formula & symmetry & case & functional & result \\
\hline
ordered Zr0.75Ti0.25Sb & P-6m2 & 0% unlike-species pairs, P-6m2 ordering & MACE-MPA-0 (machine-learned potential) & E − E(P3m1 ordering) 2.004 meV atom⁻¹ \\
TiTa2NbS8 & P2/m & shear strain of +5.4% between the [100] and [001] directions & r2SCAN+D3(BJ) & calculated band gap 0.00 eV \\
Ti2TaMo & P4/mmm & fixed Ti2TaFe cell & GGA-PBEsol & calculated band gap 0.00 eV \\
Sc2Fe17 & R-3m & on the lattice of Y2Fe17 & GGA-PBEsol & DOS within ~0.4 eV of EF 1.182 states/eV per atom; spin polarisation near the Fermi level 1.17 %; maximum spin magnetic moment on a single atom 2.543 Bohr magnetons \\
In2BiSe & Imma & - & r²SCAN & transverse acoustic velocity vT in polycrystalline form 1.576 km/s; Debye temperature ΘD from the average sound velocity 173.5 K \\
NpCuPO & P4/nmm & uniaxially strained by +2.4% along [001] & HSE06 & DOS within ~0.2 eV of EF 0.142 states/eV per atom; spin polarisation near the Fermi level 85.01 %; maximum spin magnetic moment on a single atom 2.672 Bohr magnetons \\
La4Bi3Te & P2/c & biaxial ε∥ = +0.5%, (100) plane & MACE-MPA-0 (machine-learned potential) & ΔE vs. the undeformed cell 0.412 meV atom⁻¹; average of the two in-plane principal stresses (tension taken as positive) 0.357 GPa \\
MnRu2Al3 & P4/mmm & - & WC & magnetic moment 0.42 μB/atom \\